Calculated properties

We ran SevenNet-l3i5 (machine-learned potential) on orthorhombic ordered Sn0.25Si0.75O2 in Immm and found that its formation energy is -2.2 eV per atom.
When trigonal Mg2CdZn3O6 in P3m1 is calculated with DFT (LDA) (remark: doubtful: it includes the strain energy of another functional's geometry), the formation energy is -2.0 eV per atom.
When orthorhombic La3Ag2Au2Sn4 in Imm2 is calculated with r²SCAN+SOC (remark: doubtful: it includes the strain energy of another functional's geometry), the formation energy is -0.7 eV per atom.
We ran revPBE on orthorhombic Mg3Ag in Immm (remark: doubtful: it includes the strain energy of another functional's geometry) and found that its formation energy is -0.1 eV per atom.
When monoclinic CrNbSe4 in P2/m is calculated with DFT-PBE (remark: doubtful: it includes the strain energy of another functional's geometry), the formation energy is -0.7 eV per atom.
We ran MACE-MPA-0 (machine-learned potential) on CaCu5-type YCo5 and found that its formation energy is -0.1 eV per atom.
We ran DFT (LDA) on trigonal K2BiAsSnS6 in P3 and found that its formation energy is -0.7 eV per atom.
When a sheet of W2Se3S in Cm (1 layer) is calculated with PET-MAD-S 1.6+D3(BJ) (machine-learned potential), the formation energy is -0.6 eV per atom.
We ran DFT (LDA) on trigonal Cs2AgGaCl6 in P-3m1 and found that its formation energy is -1.7 eV per atom.
When InGa2Al3P6 in Cm is calculated with DFT-r2SCAN, the formation energy is -0.6 eV per atom.
We ran DFT-r2SCAN on orthorhombic ordered Mg2Al0.5In0.5B6 in Immm (remark: doubtful: it includes the strain energy of another functional's geometry) and found that its formation energy is 0.0 eV per atom.
When orthorhombic LaPtInSi2 in Pmm2 is calculated with DFT-PBEsol (remark: doubtful: it includes the strain energy of another functional's geometry), the formation energy is -0.7 eV per atom.